DFT results

Task: estimate the BEEF-vdW on rev-vdW-DF2 geometries result for an ordered monolayer of the phosphonic acid C6H7O3P (R-PO(OH)2 → RPO3H* + ½ H2, R = phenyl) on bare Nb(110) surface (3.72 molecules per nm², 2 per cell) (remark: this kind of calculation missed its lab check; such changes were mostly too negative; a ring has leant over, and binds through its carbons; a proton has passed between the heads, so the equation gives their average form).
Answer: overlayer-induced change in work function ΔW -1.06 eV

Q: What does r²SCAN give for an interfacial Ge dangling bond (Si₂Ge back-bonds) at SiO2 on unstrained Si0.75Ge0.25(001) (0.9 Å into the Si0.75Ge0.25 from interface 1, total charge 0, reaction: Ge• + HF → Ge-F + H) (remark: one path at one site in one model; not checked against measurements)?
A: The ΔE_rxn (separated reactants → separated products) is 0.98 eV.

Q: What does r²SCAN give for an In atom (bonded to 5 O; 2.84 Å from the defect) at interstitial H (charge -1; as H on metal; nearest metals Zn at 1.7 Å, In at 1.8 Å, In at 2.8 Å, In at 2.8 Å and Ga at 3.4 Å) in amorphous In-Ga-Zn oxide (In:Ga:Zn = 3:1:2) (remark: such values missed their lab check, which had only other elements; a learned potential made the glass; usually not the lowest form at this charge)?
A: The nuclear quadrupole interaction constant C_Q(¹¹⁵In) is -338 MHz and the EFG asymmetry parameter η is 0.03.

Task: estimate the DD-PBE0 + transition-state theory with r2SCAN prefactors result for interstitial H in amorphous In-Si-Zn oxide (In:Si:Zn = 3:1:2) (remark: a learned potential made the glass; the activation energy is too high, to judge by measurements on In-Ga-Zn oxides).
Answer: sample-to-sample σ of the diffusion activation energy Ea(D), charge +1, temperature range 100–400 °C 0.10 eV

Task: estimate the rev-vdW-DF2 result for SiH3Cl on the Si-terminated tetragonal MoSi2(112) surface at an initial F coverage of 16.9 atoms/nm² (1.24 nm² cell) (remark: this method missed its lab check on clean surfaces; the surface itself rearranges; the layer has a lower arrangement that the search missed; may include a further rebuilding of the surface).
Answer: ΔE_ads (negative for stable adsorption) -0.32 eV and ΔE_ads relative to the clean surface (positive = weaker adsorption) 0.02 eV

Q: What does HSE06 on r2SCAN geometries give for a struck Al lattice atom in aluminum antimonide (AlSb) in No. 216 (bonded to 4 Sb, 144-atom cell at 0 K, kicked along [-1 -0.72 0.65], 11° from pointing at a bonded neighbour, on a line that passes 0.5 Å from the Sb atom 2.6 Å ahead, one trajectory after a recoil of 18.8 eV) (remark: not checked against measurements; run without spin, though a magnetic state lies lower)?
A: The stored energy E_stored of the displacement damage after structural relaxation is 4.84 eV.

Task: estimate the r2SCAN+rVV10 result for Nd/Al co-doped SrTiO3 perovskite (6 Nd replacing Sr and 6 Al replacing Ti per 8 f.u.) (one quasi-random cell, stress-free, space group Amm2) (remark: not checked against measurements).
Answer: average distance from Ti to its bonded neighbors 1.931 Å, shortest Ti bond length 1.913 Å, effective number of neighbours coordinating titanium 6, largest titanium shift from the ideal position 0.02 Å and largest oxygen shift from the ideal position 0.41 Å

Task: estimate the GGA-PBEsol result for nickel segregated at the Cu(001)∥TiN(001) coincidence interface (one solute atom per 0.83 nm², matched at 13:9 surface cells, rotated by 33.7°, TiN strained by 1.5% and 1.5%) (remark: the same calculation in r2SCAN missed its lab check; an idealized interface, with no sites tried inside the TiN).
Answer: Rice-Wang ΔW_sep per solute, solute retained on the cleaved Cu surface (< 0 embrittling) 0.62 eV

Task: estimate the r2SCAN+rVV10 result for Mg-doped Pbcn Hf0.75Zr0.25O2 (3.12 cat.% Mg) with compensating O vacancies on 1.56% of O sites (stress-free, one quasi-random Hf23Zr8MgO63 cell).
Answer: effective number of nearest neighbors of O 2.9 and mean bond length at O sites 2.081 Å

Q: What does HISS give for an O vacancy near the interface of orthorhombic Hf0.5Zr0.5O2(100) on amorphous SiO2 (3.0 Å into the orthorhombic Hf0.5Zr0.5O2 from interface 1, total charge +2, reaction: H in the O vacancy + H on a nearby anion → the vacancy + H2) (remark: one path at one site in one model; not checked against measurements)?
A: The backward barrier is 0.44 eV.

Task: estimate the r2SCAN+rVV10 result for MoO2Cl2 on pristine β-Mo2N-type tetragonal W2N(001) (coverage 0.68 per nm², intact) (remark: the surface is metastable, as it has a lower form).
Answer: sum of the net atomic Bader charges over the adsorbate -1.80 e and adsorbate-induced work-function shift, Δφ 0.31 eV

Q: What does optB88-vdW//rev-vdW-DF2 give for the reaction Ir(C2H4)2(acac)* → Ir(C2H4)(acac)* + C2H4* on Ir(211) precovered with 5.5 H per nm² (1.82 nm² cell, acac: acetylacetonate) (remark: the same calculation in rev-vdW-DF2 missed its lab check on clean surfaces' barriers; DFT didn't follow the whole path; the clean surface's value is doubtful)?
A: The ΔEa,app (covered − clean), with gas-phase reference states is 1.15 eV.

Q: What does r2SCAN+rVV10 on r2SCAN geometries give for one impact of a neutral 25 eV Ar atom on Si(100)-(2×1), with one H on each dimer atom, after adding 5.1 HF per nm² (incident along the normal, on a line that passes 1.55 Å from F 0.4 Å above the top and 1.44 Å from Si 0.5 Å below the top, slab at 0 K) (remark: not checked against measurements; a longer run might end differently; one trajectory, not a mean)?
A: The residual energy change ΔE (relaxed slab and departed species at rest minus unperturbed slab and free projectile) is 0.67 eV.

Q: What does r2SCAN+rVV10 give for the etch step (*Ge)2GeBr2 → the surface without it + GeBr2(g) (GeBr2 leaving; once the site has reacted with 1 HBr) on Ge(111) with a monolayer of Br (one on each outermost Ge atom) (1.25 nm² cell) (remark: includes the relief of any strain from the step before; includes the strain of a crowded layer)?
A: The zero point correction to the reaction energy (separated products) is -0.07 eV.

Q: What does ωB97M-V/SMD//B3LYP-D4 give for Ta–O bond cleavage in TaO(OH)2-OTaO(OH)2 (a cluster model of Ta2O5) by aqueous NH2OH attacking through its O atom (3 further explicit waters, etchant at 1 mol/L, a path on which the metal first binds the new group) (remark: this method missed its lab check; includes the metal's uptake of water; the metal may hold too few waters; forms with a further bridge, which can be much lower, were left out)?
A: The free energy of the product complex with respect to the isolated reactants at 25 °C is -55.3 kJ mol⁻¹.

Q: What does HSE06 on r2SCAN geometries give for an O atom (of a hydroxyl; neighbours Ga at 1.93 Å (which has 4 O), Ga at 2.03 Å (5 O), In at 2.46 Å (6 O); H at 0.997 Å; 1.0 Å from the defect) at interstitial H (charge +1; as a hydroxyl; nearest metals Ga at 2.5 Å, In at 2.6 Å, Ga at 2.6 Å, Ga at 2.7 Å and In at 2.8 Å) in amorphous In-Ga oxide (In:Ga = 1:5) (remark: such values missed their lab check; a learned potential made the glass)?
A: The ¹⁷O quadrupolar coupling constant C_Q is -4.86 MHz and the EFG asymmetry parameter η is 0.63.